First-principles data

Compound; Space group; Functional; Remark; Result
Hf2Zr3N4; P-3m1; GGA-PBEsol; doubtful; density of states within about 0.2 eV of the Fermi level 0.474 states/eV per atom
TiPd2Ag4; C2/m; PET-MAD-S 1.6 (machine-learned potential); -; bulk modulus 114 GPa
ScGa2Al2; I4/mmm; r²SCAN; doubtful: two programs disagree under PBEsol; "mean distance to the nearest neighbour 2.584 Å; lattice constant a 4.004 Å; lattice constant c 11.12 Å; mean distance from the Sc site to its 16 nearest neighbours 3.247 Å"
RbSr2BiO5; Immm; SevenNet-l3i5 (machine-learned potential); -; lowest optical phonon at the zone centre (negative if imaginary) 51.78 cm⁻¹